Within PBEsol+U, the P$_{\mathrm{O}}$ defect in red copper oxide in P4$_{2}$/nnm (under +0.8% of biaxial strain in the (001) plane, 1 in 8) is found to have a calculated largest E$_{g}$ near the Fermi energy of 0.789 eV and a calculated highest occupied to lowest unoccupied eigenvalue gap of 0.000 eV. Measurements on undoped Cu2O (phase not stated) find a band gap of 2.17 eV (cubic).
The Al$_{\mathrm{Zn}}$ defect (site 1 of 3) in Cd$_{3}$Zn$_{3}$S$_{5}$Te in P3m1 (1 in 9) was studied in PBE0, where its calculated largest E$_{g}$ near the Fermi energy equals 0.826 eV and its calculated highest occupied to lowest unoccupied eigenvalue gap equals 0.000 eV.
Within LDA, the neutral V$_{\mathrm{Y}}$ defect (site 1 of 2) in Y$_{2}$TaNbO$_{8}$ in C2 (24-atom cell) is found to have a calculated largest E$_{g}$ near the Fermi energy of 2.981 eV and a calculated highest occupied to lowest unoccupied eigenvalue gap of 0.000 eV.
Within LDA, the Ta$_{\mathrm{W}}$ defect in tungstenite (tungsten(IV) sulfide) in P6$_{3}$/mmc (1 in 8) is found to have a calculated largest E$_{g}$ near the Fermi energy of 0.597 eV and a calculated highest occupied to lowest unoccupied eigenvalue gap of 0.000 eV. When undoped WS2 (2H, P63/mmc) is measured, the band gap is 1.3 eV (indirect).
The Ga$_{\mathrm{Si}}$ defect (site 1 of 2) in ordered Ge$_{0.25}$Si$_{0.75}$O$_{2}$ in P$\bar{4}$ (1 in 6) was studied in HSE06@PBE, where its calculated largest E$_{g}$ near the Fermi energy equals 4.514 eV, its calculated highest occupied to lowest unoccupied eigenvalue gap equals 1.922 eV, its net spin magnetic moment per cell equals 1 μ_B and its max. atomic spin moment m$_{s}$ equals 0.268 μ_B.